## SnSiGe2O8 in Immm, No. 71
optB88-vdW results
volume: 9.9 Å³/atom